The Al–F complex (AlSi–FO) in quartz (silica) (space group No. 154) (charge -1, spin 1/2, about C1 symmetry, nucleus: O with 2 Si at 1.60 to 1.65 Å, 1.65 Å from the atom with the most spin) was studied in r2SCAN on HSE06 geometries (remark: this charge is never the stable one), where its ¹⁷O NQCC equals -5.51 MHz and its net spin within the atom's Voronoi cell equals 0.026 electrons. Interstitial B in monoclinic HfO2 (space group P21/c) (charge +2, spin 1/2, about C1 symmetry, nucleus: O with 1 B at 1.44 Å and 3 Hf at 2.20 to 2.31 Å, 1.44 Å from the atom with the most spin) was studied in HSE06 (remark: this charge is never the stable one; the sign means little, as η is near 1), where its ¹⁷O NQCC equals -3.64 MHz and its asymmetry of the EFG tensor equals 0.98. Within r2SCAN on HSE06 geometries, substitutional Ga on the Hf site (GaHf) in monoclinic HZO (HfZrO4) (space group No. 7) (polar orthorhombic phase, Hf and Zr in alternate (001) planes, charge -2, spin 1/2, about C1 symmetry, nucleus: O with 1 Ga at 1.96 Å, 1 Hf at 2.07 Å and 1 Zr at 2.09 Å, 1.96 Å from the atom with the most spin) (remark: this charge is never the stable one; the sign means little, as η is near 1) is found to have a ¹⁷O NQCC of -2.42 MHz. The Ge–H complex (Ge_Al–H_i) in alpha-alumina (charge +1, spin 1/2, about C1 symmetry, nucleus: O with 3 Al at 1.85 to 1.99 Å and 1 Ge at 1.93 Å, 1.93 Å from the atom with the most spin) was studied in PBEsol on HSE06 geometries (remark: this charge is never the stable one; the sign means little, as η is near 1), where its ¹⁷O NQCC equals -2.64 MHz. Within r2SCAN on HSE06 geometries, C in an interstitial position (C_i) in monoclinic zirconia (space group No. 14) (charge -1, spin 1/2, about C1 symmetry, nucleus: O with 1 C at 1.40 Å and 3 Zr at 2.12 to 2.34 Å, 1.4 Å from the atom with the most spin) (remark: this charge is never the stable one) is found to have a ¹⁷O NQCC of -4.66 MHz and a net spin within the atom's Voronoi cell of 0.136 electrons. Within r2SCAN on HSE06 geometries, N on O's site next to N on O's site in beta-Ga2O3 (space group C2/m) (charge -1, spin 1/2, on the O site with 3 Ga at a mean 1.87 Å and the O site with 3 Ga at a mean 1.87 Å, about C2h symmetry, nucleus: O with 3 Ga at 1.86 to 1.94 Å, 3.07 Å from the atom with the most spin, mean of 4 alike) (remark: this charge is never the stable one) is found to have a ¹⁷O NQCC of 5.09 MHz and a net spin within the atom's Voronoi cell of 0.006 electrons. The N–vacancy complex (NO–VO) in monoclinic IGZO (InGaZnO4) (space group No. 10) (Ga and Zn ordered in rows, charge 0, spin 1/2, on the O site with 2 Ga and 2 Zn at a mean 1.99 Å and the O site with 2 Ga and 2 Zn at a mean 2.03 Å, about C1 symmetry, nucleus: O with 2 Ga at 1.88 to 2.07 Å and 2 Zn at 2.02 to 2.04 Å, 2.07 Å from the atom with the most spin) was studied in r2SCAN on HSE06 geometries (remark: this charge is never the stable one), where its ¹⁷O NQCC equals 1.85 MHz and its net spin within the atom's Voronoi cell equals 0.062 electrons. Within r2SCAN on HSE06 geometries, interstitial H next to interstitial O in hexagonal La2O3 (space group P-3m1) (charge 0, spin 1/2, about Cs symmetry, nucleus: O with 4 La at 2.35 to 2.50 Å, 2.7 Å from the atom with the most spin) (remark: this charge is never the stable one) is found to have a ¹⁷O NQCC of -0.99 MHz and a net spin within the atom's Voronoi cell of 0.019 electrons. The Cu–vacancy complex (CuZn–VZn) in wurtzite zinc oxide (charge -2, spin 1/2, about Cs symmetry, nucleus: O with 1 Cu at 1.92 Å and 3 Zn at 1.94 to 1.98 Å, 1.92 Å from the atom with the most spin) was studied in r2SCAN on HSE06 geometries, where its ¹⁷O NQCC equals -0.58 MHz and its net spin within the atom's Voronoi cell equals 0.050 electrons. Substitutional B on the Mg site (BMg) in B1 magnesium oxide (charge 0, spin 1/2, about C3v symmetry, nucleus: O with 5 Mg at 1.96 to 2.06 Å, 2.76 Å from the atom with the most spin, mean of 3 alike) was studied in r2SCAN on HSE06 geometries, where its ¹⁷O NQCC equals 1.52 MHz and its net spin within the atom's Voronoi cell equals 0.040 electrons. Substitutional Al on the Ti site (AlTi) in rutile titanium dioxide (space group No. 136) (charge 0, spin 1/2, about C1 symmetry, nucleus: O with 3 Ti at 1.90 to 2.02 Å, 2.77 Å from the atom with the most spin, mean of 2 alike) was studied in r2SCAN on HSE06 geometries (remark: the sign means little, as η is near 1), where its ¹⁷O NQCC equals 1.31 MHz.